1. gaseous GeMe3(OPh), name: trimethyl(phenoxy)germane: binary-encounter-Bethe (BEB) theory on G0W0 levels//ωB97X-D3(BJ) (remark: not checked against measurements) total cross section for ionization by electron impact at 70 eV 28.9 Å², total cross section for ionization by electron impact at 100 eV 28.0 Å², total cross section for ionization by electron impact at 200 eV 22.0 Å², total cross section for ionization by electron impact at 500 eV 12.8 Å², total cross section for ionization by electron impact at 1000 eV 7.73 Å²
2. O_i point defect near the interface of a-Al2O3 on a-SiO2, 0.9 Å from interface 2 in a-Al2O3, bonded to 4 Al for q = +2 and to 4 Al for q = -2: HSE06 hybrid DFT (remark: one site in one model; a metastable level; the defect moves or rebonds away from this site; a charge may be bound only by the small cell; this method missed its lab check) -1/-2 CTL referenced to the VBM of amorphous SiO2 1.63 eV, E_CBM(a-SiO2) − ε(-1/-2) 5.84 eV
3. GaN(10-10) with one OH on each top Ga and one H on each top N, after 4.1 OH per nm² are replaced by F, surface unit cell of 0.99 nm²: HSE06//r2SCAN+rVV10 vacuum potential energy step change from the unmodified surface, relative to the deep-slab potential 1.04 eV
4. In-Ga-O in the amorphous phase (In:Ga at. ratio 1:5), O atom (bonded to 1 In and 2 Ga; 3.02 Å from the defect) at an O vacancy holding two H (charge +2; as one H on metal and a hydroxyl; the missing O was bonded to 3 Ga; nearest metals Ga at 1.8 Å, Ga at 2.1 Å, Ga at 2.1 Å, Ga at 3.1 Å and Ga at 3.6 Å): r2SCAN meta-GGA (remark: not checked against measurements; a learned potential made the glass; without the cell's charged background, about 0.2 eV higher per unit of positive charge; with the core hole its sign may differ) initial-state O 1s core-level shift (CLS) from the mean O binding energy in the defect-free film 0.16 eV, initial-state O 1s core-level binding energy shift relative to the same atom in the defect-free structure 0.28 eV
5. Al3Nb (No. 139), chlorine hopping between interstitial positions: RPBE on rescaled r2SCAN geometries (remark: not checked against measurements) migration barrier for 3D diffusion without ZPE correction 0.92 eV, energy barrier to diffusion in 3D with zero-point vibrational energy from r2SCAN 0.92 eV
6. GaP, magnesium–vacancy complex (Mg_Ga–V_P), charge -1, spin 1/2, about Cs symmetry, nucleus: Mg with 3 P at 2.52 to 2.55 Å, part of the defect, 3.28 Å from the atom with the most spin: HSE06 hybrid DFT (remark: the isotropic part lacks core polarization) principal value of A(²⁵Mg) with the lowest magnitude 0.90 MHz, ²⁵Mg HFC principal component A_ii (middle in magnitude) 2.36 MHz, largest-magnitude ²⁵Mg A-tensor eigenvalue 2.50 MHz
7. substitutional Cl on the O site in amorphous Ga-Zn-O (Ga:Zn = 1:1), at an O site with original bond lengths of 1.84 and 1.86 Å (Ga–O) and 1.94 Å (Zn–O): HISS (remark: a learned potential made the glass; not checked against measurements; one site in one model; includes a lasting rearrangement of the glass) Fermi level, counted upwards from the conduction band minimum, at which the ion takes two electrons and parts into a neutral O vacancy and a distant ion (charge +1) -0.20 eV
8. Ta(NtBu)(NEt2)3 adsorbed on fluorinated bixbyite Y2O3(111), with 3.1 bridging F per nm², adsorbed without dissociation, 0.52/nm²: r2SCAN+rVV10 (remark: a bond of the surface opens) sum of the net atomic Bader charges over the adsorbate -0.05 e, change in vacuum level on adsorption -0.38 eV